Compound  Case  Functional  Remark  C_Q(⁷¹Ga) [MHz]
InGaZnO₄ quenched into the amorphous state at 3 K ps⁻¹  Ga atom (bonded to 4 O; 3.26 Å from the defect) at interstitial H (charge +1; as a hydroxyl; nearest metals In at 2.3 Å, Zn at 2.4 Å, Zn at 2.4 Å, Ga at 2.7 Å and In at 2.8 Å)  HSE06 on r2SCAN geometries  such values missed their lab check; a learned potential made the glass; includes a lasting rearrangement of the glass  21.3